Computed values

At the r²SCAN level, monoclinic NaSb₂F₇·H₂O [No. 14] shows a formation energy per atom of -2.26 eV per atom.
At the r²SCAN level, tetragonal intermetallic LaNi₁₂ [No. 139] shows a formation energy per atom of -0.05 eV per atom.
At the r²SCAN level, tetragonal intermetallic Sc₃Ru₂Al [No. 123] shows a formation energy per atom of -0.62 eV per atom.
At the r²SCAN level, tetragonal intermetallic TiNb₂Rh [No. 99] shows a formation energy per atom of -0.34 eV per atom.
According to r²SCAN, Rb2KAl3F12 [R-3m] has a formation energy per atom of -3.65 eV per atom.
According to r2SCAN+U+rVV10, monoclinic CuSiF₆·4H₂O [No. 14] has a formation energy per atom of -1.83 eV per atom.
At the r2SCAN+U level, GaPuF6 [Fm-3m] shows a formation energy per atom of -3.48 eV per atom.
According to r²SCAN, monoclinic Mg₂Na₃SbS₆ [No. 12] has a formation energy per atom of -1.20 eV per atom.
At the r2SCAN+rVV10 level, monoclinic C₁₃H₁₈BrNO₂ [No. 4] shows a formation energy per atom of -0.25 eV per atom.
At the r²SCAN level, Zr2CoNi [Amm2] shows a formation energy per atom of -0.34 eV per atom.
At the r2SCAN+rVV10 level, rhombohedral Rb₈I₃BrCl₄ [No. 166] shows a formation energy per atom of -2.01 eV per atom.
At the r²SCAN level, NdRu2Si2 [I4/mmm] shows a formation energy per atom of -0.95 eV per atom.
At the r2SCAN+rVV10 level, monoclinic TlAuUTe₃ (thallium gold uranium telluride) [No. 11] shows a formation energy per atom of -0.61 eV per atom.
According to r²SCAN, langasite-type NbAl₃Ca₃Si₂O₁₄ has a formation energy per atom of -3.27 eV per atom.
According to r²SCAN, tetragonal Fe₂TiGe (iron titanium germanide) [No. 123] has a formation energy per atom of -0.26 eV per atom.
At the r²SCAN level, tetragonal intermetallic Mg₂PdCu [No. 123] shows a formation energy per atom of -0.39 eV per atom.
According to r2SCAN+rVV10, NbNi2TeSe [Pnma] has a formation energy per atom of -0.51 eV per atom.
At the r²SCAN level, tetragonal KNaCmTaO₅ [No. 129] shows a formation energy per atom of -2.92 eV per atom.
At the r²SCAN level, tetragonal intermetallic CaCu₉Zn₂ [No. 141] shows a formation energy per atom of -0.08 eV per atom.
At the r2SCAN+rVV10 level, monoclinic CsCd₂ScBr₈ (cesium cadmium scandium bromide) [No. 12] shows a formation energy per atom of -1.46 eV per atom.
At the r²SCAN level, K3AcU2O9 [P-3m1] shows a formation energy per atom of -3.05 eV per atom.
According to r²SCAN, monoclinic intermetallic ZnIn₂Ga₃ [No. 8] has a formation energy per atom of 0.06 eV per atom.
According to r²SCAN, tetragonal intermetallic SrMgRhZn₂ [No. 123] has a formation energy per atom of -0.30 eV per atom.
At the r²SCAN level, Zr4NbRu5 [P4/mmm] shows a formation energy per atom of -0.61 eV per atom.